Relaxed structures from a DFT study of Bi on Ge's site next to S on Ge's site in Ge (Fd-3m)

They can include metastable forms and reference structures, such as a clean host or a free molecule. Learned potentials proposed many of the starting structures, and made any amorphous part.

A periodic cell (BiGe254S, charge -1), relaxed in HSE06:
256
Lattice="-11.372 11.372 11.372 11.372 -11.372 11.372 11.372 11.372 -11.372" pbc="T T T"
Ge 11.351 11.37 -8.544
Ge 9.947 9.94 -7.114
Ge 8.534 5.675 -5.676
Ge 14.218 5.692 -5.69
Ge 5.686 8.518 -5.687
Ge 11.372 8.53 -5.687
Ge 8.533 11.369 -5.69
Ge 7.11 4.259 -4.255
Ge 4.263 7.102 -4.264
Ge 9.958 7.102 -4.263
Ge 7.108 9.945 -4.271
Ge 7.1 15.634 -4.274
Ge 18.475 4.242 -4.214
Ge 12.849 4.256 -4.218
Ge 8.52 14.213 -2.85
Ge 8.536 2.841 -2.834
Ge 14.287 2.806 -2.782
Ge 5.684 5.685 -2.842
Ge 11.383 5.681 -2.837
Ge 8.531 8.527 -2.845
Ge 5.686 11.366 -2.847
Ge 2.852 14.216 -2.848
Ge 19.77 2.747 -2.713
Ge 15.562 4.526 -1.476
Ge 7.11 1.417 -1.42
Ge 4.258 4.268 -1.425
Ge 9.96 4.262 -1.414
Ge 7.107 7.108 -1.423
Ge 12.768 7.143 -1.423
Ge 4.263 9.947 -1.423
Ge 9.938 9.967 -1.426
Ge 1.432 12.801 -1.423
Ge 7.105 12.789 -1.424
Ge 4.281 15.627 -1.424
Ge 1.446 18.451 -1.42
Ge 18.269 1.365 -1.212
S 17.559 4.051 -0.501
Ge 2.832 0.002 -0.001
Ge 5.684 2.844 -0.015
Ge 11.384 2.841 0.007
Ge 2.835 5.687 -0.001
Ge 8.532 5.689 -0.002
Ge 5.685 8.529 0.001
Ge 0.048 8.588 -0.008
Ge 11.354 8.558 0.002
Ge 2.867 11.393 0
Ge 8.521 11.378 0.004
Ge 0.007 14.215 0.001
Ge 5.7 14.216 0.002
Ge 2.863 17.04 0.001
Ge 0.03 19.86 -0.006
Ge 14.141 5.759 0.07
Bi 15.986 1.65 1.072
Ge 4.258 1.431 1.404
Ge 9.956 1.416 1.419
Ge 21.293 1.375 1.369
Ge 1.41 4.26 1.414
Ge 7.109 4.255 1.405
Ge 4.261 7.105 1.419
Ge 9.94 7.123 1.421
Ge -1.341 7.192 1.434
Ge 1.453 9.985 1.427
Ge 7.1 9.954 1.425
Ge -1.414 12.798 1.428
Ge 4.282 12.803 1.428
Ge 9.941 12.8 1.428
Ge 1.435 15.627 1.425
Ge -1.404 18.455 1.42
Ge 1.414 21.315 1.417
Ge 12.772 4.263 1.468
Ge 2.841 -2.841 2.84
Ge 8.529 -2.849 2.847
Ge 5.686 0.021 2.819
Ge 11.379 -0.003 2.843
Ge 2.834 2.84 2.833
Ge 8.534 2.844 2.833
Ge 19.84 2.806 2.771
Ge 0.003 5.692 2.84
Ge 5.685 5.668 2.822
Ge 11.353 5.706 2.85
Ge -2.834 8.548 2.847
Ge 2.845 8.531 2.845
Ge 8.521 8.535 2.846
Ge 0.01 17.044 2.842
Ge -2.826 19.859 2.847
Ge 17.099 -0.079 2.853
Ge 14.204 2.825 2.853
Ge 0.01 11.382 2.853
Ge 5.687 11.374 2.854
Ge -2.832 14.217 2.856
Ge 2.853 14.212 2.852
Ge 8.522 14.217 2.857
Ge 4.259 -1.387 4.232
Ge 1.404 1.418 4.248
Ge -1.468 4.256 4.208
Ge 7.106 7.078 4.24
Ge 7.109 -4.267 4.274
Ge 9.954 -1.422 4.262
Ge 15.631 -1.441 4.263
Ge 7.109 1.429 4.253
Ge 12.783 1.426 4.275
Ge 18.466 1.397 4.26
Ge 4.26 4.255 4.25
Ge 9.948 4.264 4.264
Ge 15.589 4.263 4.286
Ge -4.264 7.143 4.29
Ge 1.424 7.104 4.268
Ge 12.788 7.119 4.27
Ge 4.268 9.943 4.272
Ge -1.419 9.963 4.273
Ge 9.944 9.957 4.27
Ge -4.264 12.8 4.27
Ge 1.438 12.79 4.281
Ge 7.107 12.791 4.282
Ge -1.4 15.632 4.284
Ge 4.272 15.632 4.275
Ge -4.26 18.461 4.272
Ge 1.418 18.476 4.262
Ge 5.694 -2.784 5.638
Ge 8.512 -5.698 5.717
Ge 14.204 -5.693 5.696
Ge 11.368 -2.847 5.69
Ge 2.833 0.01 5.676
Ge 8.536 0.014 5.674
Ge 14.215 -0.003 5.679
Ge -0.029 2.847 5.651
Ge 5.684 2.843 5.679
Ge 11.367 2.844 5.691
Ge 17.051 2.841 5.673
Ge -2.85 5.681 5.674
Ge 2.843 5.672 5.676
Ge 8.527 5.677 5.682
Ge 14.208 5.706 5.704
Ge 0.001 8.53 5.686
Ge 5.691 8.488 5.656
Ge 11.366 8.533 5.692
Ge -5.688 8.558 5.703
Ge -2.839 11.385 5.693
Ge 2.858 11.37 5.707
Ge 8.53 11.369 5.702
Ge -5.689 14.216 5.694
Ge 0.035 14.219 5.714
Ge 5.687 14.214 5.708
Ge 4.252 -4.18 7.027
Ge 12.773 -7.107 7.117
Ge 9.941 -4.259 7.116
Ge 1.412 -1.409 7.104
Ge 7.113 -1.396 7.094
Ge 12.796 -1.422 7.104
Ge -1.427 1.427 7.098
Ge 4.257 1.426 7.1
Ge 9.947 1.431 7.111
Ge 15.638 1.416 7.101
Ge 1.402 4.259 7.085
Ge 7.104 4.26 7.107
Ge 12.793 4.264 7.109
Ge -7.107 7.123 7.117
Ge -1.424 7.102 7.099
Ge 4.266 7.083 7.089
Ge 9.952 7.093 7.106
Ge 1.427 9.94 7.111
Ge 7.109 9.897 7.067
Ge -4.26 9.967 7.12
Ge 4.317 12.747 7.137
Ge -7.115 12.8 7.117
Ge -1.412 12.799 7.113
Ge 9.892 12.814 7.165
Ge 5.682 -5.559 8.432
Ge 14.201 -8.527 8.535
Ge 11.341 -5.698 8.546
Ge 2.838 -2.824 8.52
Ge 8.534 -2.806 8.524
Ge 14.211 -2.849 8.528
Ge -0.007 0.013 8.524
Ge 5.684 0.011 8.523
Ge 11.383 0.014 8.522
Ge 2.83 2.845 8.518
Ge 8.524 2.842 8.534
Ge -5.684 5.689 8.525
Ge -0.01 5.675 8.524
Ge 5.685 5.68 8.529
Ge 11.375 5.677 8.531
Ge -8.532 8.535 8.537
Ge -2.842 8.527 8.527
Ge 2.838 8.487 8.511
Ge 8.537 8.513 8.52
Ge 5.755 11.301 8.523
Ge -5.69 11.378 8.536
Ge 0.003 11.369 8.525
Ge 11.355 11.369 8.528
Ge 12.784 -4.267 9.949
Ge 7.118 -4.23 9.94
Ge 4.261 -1.409 9.946
Ge 9.964 -1.396 9.945
Ge 1.416 1.428 9.95
Ge -1.432 4.259 9.947
Ge 4.256 4.262 9.947
Ge 1.414 7.089 9.945
Ge 7.109 7.102 9.949
Ge -1.416 9.945 9.949
Ge 4.266 9.903 9.899
Ge 9.991 9.897 9.949
Ge 12.776 -9.953 9.951
Ge 9.9 -7.13 9.955
Ge 7.101 1.426 9.956
Ge 9.951 4.26 9.954
Ge -4.264 7.108 9.95
Ge -7.112 9.954 9.957
Ge 1.426 12.769 9.963
Ge 2.832 11.293 11.33
Ge 8.534 11.301 11.303
Ge 11.35 -8.53 11.371
Ge 8.626 -5.559 11.376
Ge 5.692 -2.822 11.366
Ge 2.84 0.009 11.371
Ge 8.535 0.011 11.374
Ge -0.008 2.844 11.374
Ge 5.679 2.845 11.379
Ge -2.844 5.685 11.373
Ge 2.837 5.677 11.375
Ge 8.529 5.68 11.372
Ge -5.687 8.529 11.373
Ge 0 8.518 11.372
Ge 5.687 8.522 11.371
Ge -2.839 11.366 11.372
Ge 4.252 -4.209 12.805
Ge 1.411 -1.4 12.796
Ge 7.112 -1.409 12.796
Ge 4.256 1.427 12.801
Ge -4.262 4.268 12.8
Ge 1.413 4.261 12.8
Ge 7.111 4.262 12.801
Ge -7.105 7.105 12.796
Ge -1.423 7.102 12.795
Ge 4.268 7.096 12.789
Ge -4.263 9.947 12.794
Ge 1.422 9.931 12.798
Ge 7.158 9.903 12.791
Ge 7.161 -6.846 12.868
Ge 2.828 -2.81 14.23
Ge -0.01 0.009 14.222
Ge 5.686 0.009 14.218
Ge 2.829 2.84 14.229
Ge -5.686 5.687 14.222
Ge -0.01 5.679 14.225
Ge 5.683 5.677 14.221
Ge 2.842 8.508 14.216
Ge 5.616 -5.613 14.289
Ge 4.261 -1.4 15.647
Ge 4.257 4.261 15.644
Ge 1.416 7.1 15.642
Ge 1.401 1.429 15.657
Ge -1.432 4.265 15.657
Ge 2.835 0.009 17.068
Ge -0.034 2.832 17.091
Ge 1.415 -1.415 18.485

A periodic cell (BiGe254S, charge +1), relaxed in r2SCAN:
256
Lattice="-11.352 11.352 11.352 11.352 -11.352 11.352 11.352 11.352 -11.352" pbc="T T T"
Ge 9.936 12.662 -9.824
Ge 8.515 8.51 -8.512
Ge 11.38 11.267 -8.428
Ge 9.923 9.88 -7.042
Ge 8.513 5.675 -5.677
Ge 5.679 8.517 -5.678
Ge 8.515 11.35 -5.672
Ge 5.689 14.192 -5.688
Ge 11.358 8.481 -5.643
Ge 7.095 4.256 -4.257
Ge 15.593 7.102 -4.264
Ge 7.091 9.935 -4.255
Ge 4.266 12.77 -4.266
Ge 9.929 12.769 -4.25
Ge 7.093 15.608 -4.255
Ge 9.928 7.076 -4.238
Ge 12.767 9.928 -4.244
Ge 8.516 2.84 -2.838
Ge 5.683 5.683 -2.845
Ge 11.353 5.666 -2.827
Ge 17.003 5.686 -2.847
Ge 2.852 8.532 -2.845
Ge 8.513 8.516 -2.837
Ge 14.185 8.515 -2.83
Ge 5.679 11.356 -2.836
Ge 11.348 11.352 -2.832
Ge 2.843 14.19 -2.844
Ge 5.673 17.027 -2.837
Ge 2.839 19.862 -2.835
Ge 4.281 4.257 -1.418
Ge 9.933 4.252 -1.414
Ge 15.599 4.26 -1.422
Ge 7.095 7.096 -1.418
Ge 12.767 7.094 -1.415
Ge 4.261 9.94 -1.417
Ge 9.93 9.932 -1.415
Ge 1.421 12.772 -1.423
Ge 7.095 12.772 -1.417
Ge 4.257 15.606 -1.42
Ge 1.42 18.441 -1.421
Ge 8.518 0 -0.002
Ge 14.188 0.001 -0.002
Ge 5.689 2.832 0.007
Ge 11.353 2.838 0
Ge 17.021 2.843 -0.005
Ge 2.816 5.665 -0.049
Ge 8.516 5.676 -0.001
Ge 14.185 5.678 0.004
Ge 5.662 8.5 -0.002
Ge 11.35 8.515 0.002
Ge 8.506 11.346 0
Ge 2.836 11.353 -0.002
Ge -0.002 14.188 0
Ge 5.674 14.188 0
Ge 2.837 17.023 -0.002
Ge 0.005 19.852 0.007
S 0.637 2.199 0.638
Ge 12.77 -1.416 1.417
Ge 18.466 -1.396 1.424
Ge 4.287 1.406 1.432
Ge 9.933 1.424 1.414
Ge 15.605 1.423 1.415
Ge 7.1 4.26 1.422
Ge 12.769 4.261 1.423
Ge 4.233 7.075 1.424
Ge 9.933 7.094 1.418
Ge 1.413 9.936 1.415
Ge 7.085 9.923 1.42
Ge -1.424 12.772 1.423
Ge 4.252 12.771 1.417
Ge 9.928 12.768 1.418
Ge 1.413 15.608 1.414
Ge 7.094 15.605 1.417
Ge -1.423 18.441 1.422
Ge 4.261 18.435 1.416
Ge 1.431 21.254 1.432
Ge 1.526 4.253 1.528
Ge 14.192 -2.832 2.833
Ge 11.352 0.01 2.828
Ge 17.027 0.007 2.832
Ge 8.518 2.84 2.838
Ge 14.188 2.841 2.837
Ge -0.051 5.665 2.818
Ge 5.678 5.673 2.84
Ge 11.351 5.682 2.844
Ge 2.83 8.514 2.832
Ge 8.514 8.51 2.834
Ge 5.669 11.348 2.833
Ge -0.004 11.353 2.837
Ge 11.348 11.353 2.838
Ge -2.846 14.19 2.844
Ge 2.827 14.188 2.828
Ge 8.51 14.187 2.835
Ge -0.004 17.023 2.838
Ge 5.674 17.021 2.835
Ge 5.697 -0.012 2.85
Ge 2.922 2.808 2.924
Ge 17.009 5.683 2.853
Ge -2.847 8.532 2.853
Ge 2.849 19.844 2.85
Ge 9.934 -1.403 4.241
Ge 18.466 1.415 4.234
Ge 1.422 7.075 4.234
Ge 4.24 15.607 4.241
Ge 12.772 -4.251 4.251
Ge 4.259 -1.422 4.26
Ge 15.611 -1.417 4.255
Ge 1.431 1.406 4.289
Ge 7.106 1.422 4.262
Ge 12.77 1.422 4.254
Ge -1.42 4.257 4.283
Ge 4.308 4.265 4.31
Ge 9.935 4.259 4.258
Ge 15.601 4.256 4.263
Ge 7.096 7.098 4.255
Ge 12.771 7.104 4.267
Ge -1.419 9.94 4.263
Ge 4.254 9.929 4.255
Ge 9.933 9.927 4.25
Ge -4.267 12.77 4.267
Ge 1.415 12.771 4.254
Ge 7.088 12.769 4.251
Ge -1.422 15.606 4.259
Ge 1.415 18.435 4.262
Ge 5.675 -2.839 5.677
Ge 11.354 -2.812 5.651
Ge 2.849 -0.012 5.699
Ge 8.52 0.004 5.675
Ge 14.192 0.005 5.671
Ge 0.005 2.832 5.69
Ge 5.707 2.83 5.709
Ge 11.353 2.839 5.676
Ge -2.847 5.684 5.684
Ge 2.838 5.673 5.68
Ge 8.513 5.675 5.675
Ge 14.184 5.675 5.68
Ge -5.68 8.517 5.68
Ge -0.003 8.5 5.664
Ge 5.672 8.51 5.674
Ge 11.349 8.526 5.69
Ge 2.832 11.348 5.671
Ge 8.505 11.337 5.659
Ge -2.838 11.357 5.68
Ge -5.69 14.192 5.69
Ge -0.002 14.188 5.676
Ge 5.649 14.187 5.651
Ge 2.833 17.021 5.676
Ge 9.903 -4.207 7.045
Ge 7.043 15.638 7.045
Ge 12.76 -7.062 7.068
Ge 15.61 -4.253 7.091
Ge 7.087 -1.404 7.088
Ge 12.772 -1.413 7.089
Ge 4.261 1.422 7.108
Ge 9.936 1.421 7.096
Ge 1.42 4.26 7.102
Ge 7.113 4.261 7.114
Ge 12.769 4.256 7.097
Ge -1.419 7.096 7.097
Ge 4.253 7.098 7.097
Ge 9.933 7.093 7.095
Ge 15.605 7.093 7.092
Ge -4.256 9.935 7.092
Ge 1.419 9.923 7.086
Ge 7.09 9.931 7.091
Ge -1.419 12.772 7.097
Ge 4.249 12.769 7.089
Ge 9.899 12.781 7.068
Ge 1.415 15.605 7.096
Ge 11.357 -5.582 8.42
Ge 8.419 14.184 8.42
Ge 14.168 -8.465 8.525
Ge 8.503 -2.814 8.505
Ge 5.674 0.004 8.522
Ge 11.354 0.003 8.512
Ge -2.839 2.84 8.517
Ge 2.837 2.841 8.52
Ge 8.523 2.836 8.525
Ge -0.003 5.676 8.517
Ge 5.673 5.675 8.515
Ge 11.349 5.673 8.514
Ge -2.839 8.516 8.515
Ge 2.832 8.51 8.516
Ge 8.505 8.506 8.507
Ge -0.001 11.346 8.508
Ge 5.657 11.337 8.507
Ge -5.673 11.35 8.517
Ge 11.302 11.372 8.525
Ge 2.833 14.187 8.512
Ge 7.043 -4.206 9.904
Ge 12.76 -4.23 9.9
Ge 4.239 -1.402 9.936
Ge 9.929 -1.41 9.93
Ge 1.412 1.424 9.934
Ge 7.094 1.421 9.937
Ge -1.416 4.253 9.934
Ge 4.257 4.259 9.936
Ge 9.936 4.256 9.938
Ge -4.239 7.076 9.929
Ge 1.417 7.094 9.935
Ge 7.093 7.093 9.934
Ge -7.044 9.88 9.925
Ge -1.417 9.932 9.932
Ge 4.249 9.927 9.935
Ge 9.932 9.908 9.934
Ge -9.825 12.662 9.937
Ge -4.252 12.769 9.931
Ge 1.417 12.768 9.929
Ge 7.067 12.781 9.901
Bi 10.114 -7.277 10.117
Ge 11.345 -2.832 11.347
Ge 8.524 11.373 11.303
Ge 8.417 -5.581 11.359
Ge 5.649 -2.812 11.355
Ge 2.827 0.01 11.354
Ge 8.51 0.003 11.356
Ge -0.002 2.839 11.355
Ge 5.674 2.839 11.354
Ge -2.829 5.666 11.354
Ge 2.843 5.683 11.352
Ge 8.513 5.673 11.351
Ge -5.645 8.481 11.36
Ge 0.001 8.515 11.352
Ge 5.689 8.526 11.35
Ge -8.43 11.267 11.382
Ge 7.067 -7.062 12.762
Ge 4.249 -4.251 12.773
Ge 9.899 -4.23 12.762
Ge 1.415 -1.416 12.772
Ge 7.088 -1.412 12.773
Ge 4.252 1.422 12.772
Ge 1.421 4.261 12.77
Ge 7.095 4.256 12.77
Ge -1.416 7.094 12.769
Ge 4.266 7.104 12.772
Ge -4.246 9.928 12.768
Ge 8.524 -8.465 14.17
Ge 2.832 -2.832 14.194
Ge 5.669 0.005 14.194
Ge 2.836 2.841 14.19
Ge 0.002 5.678 14.187
Ge 5.679 5.675 14.186
Ge -2.832 8.515 14.187
Ge 7.09 -4.253 15.612
Ge 4.254 -1.417 15.613
Ge 1.413 1.423 15.607
Ge -1.423 4.26 15.6
Ge 4.261 4.256 15.602
Ge -4.265 7.102 15.594
Ge 7.091 7.093 15.607
Ge 2.83 0.007 17.028
Ge -0.006 2.843 17.022
Ge -2.849 5.686 17.005
Ge 2.852 5.683 17.011
Ge 1.422 -1.396 18.467
Ge 4.233 1.415 18.467

A periodic cell (BiGe254S, charge -1), relaxed in r2SCAN:
256
Lattice="-11.352 11.352 11.352 11.352 -11.352 11.352 11.352 11.352 -11.352" pbc="T T T"
Ge 11.331 11.349 -8.528
Ge 9.929 9.922 -7.101
Ge 8.519 5.664 -5.666
Ge 14.192 5.682 -5.679
Ge 5.676 8.498 -5.672
Ge 11.351 8.515 -5.677
Ge 8.518 11.348 -5.677
Ge 4.255 7.087 -4.253
Ge 9.94 7.09 -4.255
Ge 7.095 9.927 -4.262
Ge 7.087 15.607 -4.266
Ge 12.825 4.25 -4.211
Ge 18.443 4.236 -4.21
Ge 7.097 4.251 -4.246
Ge 8.52 2.835 -2.829
Ge 14.259 2.805 -2.774
Ge 5.674 5.673 -2.835
Ge 11.362 5.672 -2.832
Ge 8.515 8.511 -2.838
Ge 5.676 11.346 -2.841
Ge 2.847 14.192 -2.843
Ge 8.504 14.187 -2.845
Ge 19.749 2.746 -2.722
Ge 15.535 4.528 -1.478
Ge 4.25 4.259 -1.421
Ge 9.941 4.255 -1.412
Ge 7.094 7.095 -1.419
Ge 12.744 7.131 -1.42
Ge 4.256 9.93 -1.42
Ge 9.92 9.949 -1.423
Ge 1.429 12.779 -1.42
Ge 7.092 12.766 -1.421
Ge 4.273 15.6 -1.421
Ge 1.442 18.419 -1.417
Ge 18.259 1.36 -1.232
S 17.511 3.987 -0.484
Ge 2.827 0.002 -0.001
Ge 5.673 2.838 -0.015
Ge 11.362 2.835 0.007
Ge 2.831 5.677 0
Ge 8.516 5.678 -0.002
Ge 5.675 8.514 0.001
Ge 11.333 8.543 0.002
Ge 0.048 8.574 -0.008
Ge 2.861 11.373 0
Ge 8.506 11.358 0.004
Ge 0.006 14.19 0.001
Ge 5.69 14.19 0.002
Ge 2.858 17.01 0
Ge 0.028 19.826 -0.006
Ge 14.116 5.751 0.069
Bi 15.954 1.631 1.073
Ge 7.096 -1.422 1.42
Ge 4.25 1.429 1.402
Ge 9.937 1.414 1.417
Ge 21.256 1.378 1.372
Ge 7.096 4.248 1.403
Ge 1.408 4.254 1.412
Ge 4.254 7.093 1.417
Ge 9.922 7.111 1.418
Ge -1.339 7.181 1.431
Ge 7.087 9.937 1.423
Ge 1.451 9.968 1.425
Ge -1.412 12.776 1.426
Ge 4.274 12.781 1.426
Ge 9.923 12.778 1.426
Ge 1.433 15.599 1.423
Ge -1.4 18.422 1.417
Ge 1.41 21.277 1.415
Ge 12.747 4.257 1.463
Ge 2.835 -2.836 2.835
Ge 8.514 -2.843 2.841
Ge 5.675 0.021 2.814
Ge 11.357 -0.004 2.837
Ge 2.829 2.835 2.828
Ge 8.518 2.84 2.829
Ge 14.178 2.827 2.85
Ge 19.802 2.805 2.769
Ge 0.002 5.683 2.835
Ge 5.675 5.658 2.818
Ge 11.333 5.697 2.845
Ge -2.829 8.534 2.843
Ge 2.84 8.516 2.84
Ge 8.505 8.519 2.841
Ge 0.009 11.362 2.848
Ge 5.676 11.354 2.849
Ge 2.848 14.187 2.847
Ge 0.01 17.013 2.838
Ge -2.819 19.822 2.843
Ge 17.07 -0.088 2.862
Ge -2.828 14.192 2.851
Ge 8.506 14.192 2.851
Ge 4.25 -1.384 4.225
Ge 1.401 1.416 4.24
Ge 7.096 1.427 4.246
Ge 4.253 4.247 4.242
Ge -1.466 4.25 4.203
Ge 7.092 7.067 4.233
Ge 7.096 -4.259 4.265
Ge 9.935 -1.42 4.255
Ge 15.603 -1.445 4.263
Ge 12.762 1.422 4.265
Ge 18.435 1.393 4.256
Ge 9.93 4.256 4.257
Ge 15.564 4.257 4.28
Ge -4.256 7.131 4.284
Ge 1.421 7.092 4.26
Ge 12.764 7.107 4.263
Ge -1.416 9.946 4.266
Ge 4.26 9.925 4.265
Ge 9.925 9.939 4.263
Ge -4.258 12.777 4.263
Ge 1.435 12.768 4.274
Ge 7.093 12.769 4.274
Ge -1.398 15.604 4.276
Ge 4.263 15.606 4.268
Ge -4.252 18.428 4.265
Ge 1.415 18.444 4.255
Ge 5.684 -2.778 5.627
Ge -0.029 2.842 5.642
Ge 5.681 8.474 5.647
Ge 8.498 -5.687 5.704
Ge 14.179 -5.684 5.687
Ge 11.348 -2.842 5.679
Ge 2.828 0.01 5.666
Ge 8.52 0.015 5.664
Ge 14.19 -0.004 5.67
Ge 5.674 2.838 5.669
Ge 11.348 2.838 5.679
Ge 17.021 2.835 5.665
Ge -2.845 5.672 5.665
Ge 2.838 5.661 5.665
Ge 8.511 5.668 5.673
Ge 14.182 5.697 5.695
Ge -5.679 8.543 5.694
Ge 0 8.515 5.676
Ge 11.344 8.519 5.683
Ge 2.852 11.349 5.696
Ge 8.513 11.348 5.692
Ge -2.835 11.365 5.682
Ge -5.679 14.191 5.684
Ge 0.034 14.194 5.704
Ge 5.676 14.19 5.697
Ge 4.244 -4.171 7.014
Ge 12.751 -7.095 7.105
Ge 9.924 -4.252 7.103
Ge 1.409 -1.406 7.092
Ge 7.1 -1.392 7.081
Ge 12.772 -1.42 7.092
Ge -1.424 1.424 7.087
Ge 4.249 1.424 7.088
Ge 9.93 1.428 7.097
Ge 15.61 1.414 7.09
Ge 1.399 4.252 7.073
Ge 7.091 4.253 7.094
Ge 12.77 4.256 7.097
Ge -7.095 7.111 7.106
Ge -1.422 7.09 7.088
Ge 4.258 7.069 7.075
Ge 9.933 7.082 7.095
Ge -4.253 9.949 7.107
Ge 1.424 9.922 7.099
Ge 7.094 9.883 7.059
Ge 4.304 12.73 7.123
Ge -7.103 12.778 7.105
Ge -1.412 12.776 7.099
Ge 9.882 12.788 7.145
Ge 5.675 -5.545 8.415
Ge 14.176 -8.512 8.521
Ge 11.323 -5.687 8.529
Ge 2.832 -2.818 8.505
Ge 8.521 -2.798 8.506
Ge 14.186 -2.843 8.513
Ge -0.007 0.013 8.51
Ge 5.674 0.012 8.508
Ge 11.363 0.015 8.507
Ge 2.824 2.84 8.503
Ge 8.51 2.837 8.518
Ge -5.675 5.678 8.511
Ge -0.011 5.664 8.509
Ge 5.675 5.67 8.514
Ge 11.355 5.668 8.516
Ge -8.517 8.519 8.522
Ge -2.838 8.511 8.512
Ge 2.832 8.47 8.494
Ge 8.52 8.5 8.507
Ge 0 11.348 8.509
Ge 5.732 11.283 8.51
Ge 11.335 11.348 8.515
Ge -5.681 11.358 8.521
Ge 12.753 -9.935 9.934
Ge 9.885 -7.116 9.936
Ge 12.762 -4.259 9.931
Ge 7.107 -4.215 9.92
Ge 4.253 -1.405 9.928
Ge 9.947 -1.392 9.928
Ge 1.413 1.425 9.933
Ge 7.09 1.424 9.938
Ge -1.43 4.251 9.93
Ge 4.248 4.254 9.929
Ge 9.933 4.253 9.936
Ge -4.257 7.095 9.933
Ge 1.41 7.076 9.928
Ge 7.096 7.089 9.932
Ge -7.1 9.937 9.94
Ge -1.415 9.927 9.932
Ge 4.252 9.882 9.884
Ge 9.968 9.883 9.934
Ge 1.42 12.745 9.945
Ge -4.255 12.766 9.935
Ge 5.681 -2.815 11.346
Ge 2.813 11.263 11.309
Ge 8.517 11.283 11.296
Ge 11.331 -8.514 11.351
Ge 8.613 -5.545 11.352
Ge 2.834 0.01 11.352
Ge 8.519 0.012 11.354
Ge -0.009 2.839 11.355
Ge 5.67 2.841 11.357
Ge -2.842 5.673 11.353
Ge 2.831 5.667 11.355
Ge 8.514 5.67 11.352
Ge -5.678 8.514 11.353
Ge -0.004 8.498 11.351
Ge 5.675 8.505 11.352
Ge -2.835 11.346 11.351
Ge 7.154 -6.824 12.845
Ge 4.243 -4.199 12.784
Ge 1.407 -1.396 12.774
Ge 7.099 -1.405 12.774
Ge 4.25 1.425 12.777
Ge -4.256 4.259 12.778
Ge 1.411 4.254 12.777
Ge 7.098 4.254 12.779
Ge -7.094 7.093 12.774
Ge -1.424 7.087 12.772
Ge 4.259 7.083 12.768
Ge 1.412 9.907 12.777
Ge 7.143 9.882 12.775
Ge 2.821 -2.803 14.206
Ge -0.011 0.01 14.198
Ge 5.675 0.01 14.193
Ge 2.825 2.834 14.202
Ge -5.677 5.677 14.197
Ge -0.011 5.668 14.2
Ge 5.673 5.667 14.196
Ge 2.836 8.492 14.192
Ge 5.607 -5.601 14.263
Ge 4.253 -1.396 15.62
Ge 1.4 1.426 15.627
Ge -1.429 4.257 15.628
Ge 4.25 4.254 15.617
Ge 1.413 7.086 15.615
Ge 2.829 0.01 17.038
Ge -0.03 2.829 17.057
Ge 1.413 -1.413 18.454
